Calculated properties

Th2CuC2 in I4/mmm by DFT-r2SCAN → resistivity times mean free path along worst axis 19.0 ×10⁻¹⁶ Ω m²
Bi3Se2S2Cl in C2/m by r²SCAN+rVV10 → nearest neighbours (Bi–S) 2.77 Å, nearest neighbours (Bi–Se) 2.81 Å, nearest neighbours (Bi–Cl) 3.27 Å
CsLi2CeBr6 in R-3 by r²SCAN+U → magnetisation 0.031 T
Na3Mn2TaSe6 in C2/m by DFT-r2SCAN → nearest neighbours (Ta–Se) 2.60 Å, nearest neighbours (Mn–Se) 2.71 Å, nearest neighbours (Na–Se) 2.94 Å